DFT results

formula; case; theory; remark; result
a-SiO₂ (4.1 F/nm²); "C atom (bonded to 3 H and N; one of 3 alike) of intact adsorbed NMe3, coverage 0.69 per nm²"; r²SCAN+rVV10; "one small patch, and a learned potential made the glass; the surface is metastable, as it has a lower form"; "interatomic distance between bonded C and H atoms 1.09 Å; interatomic distance between bonded C and N atoms 1.48 Å; height above the topmost non-hydrogen atom of the adsorbate-free surface 2.0 Å"
hydroxylated monoclinic ZrO₂ (-111) facet with 4.5 μ-OH groups per nm²; "C atom (in C11H19O2; bonded to 3 H and C; one of 6 alike) of reacted 2,2,6,6-tetramethyl-3,5-heptanedione (enol) (split into C11H19O2 (on Zr) and H (on O)), coverage 0.56 per nm²"; r²SCAN+rVV10; other products may be lower; "interatomic distance between bonded C and H atoms 1.09 Å; d(C–C) 1.53 Å; height above the topmost non-hydrogen atom of the adsorbate-free surface 2.3 Å"